Q: What does r2SCAN meta-GGA give for As₄Ca₄CsKRb₂ (I4mm)?
A: The median energy of the optical transitions is 4.202 eV and the energy of mixing from CsRbCa2As2 and KRbCa2As2 in the P4mm structure is 0.886 meV/atom.

Q: What does OFR2 give for a neutral S vacancy (site 2 of 2) in BaSrCu2S2F2 (P4mm) (32-atom cell, from the pure elements) (remark: doubtful: it includes the strain energy of another functional's geometry)?
A: The formation energy is 3.28 eV.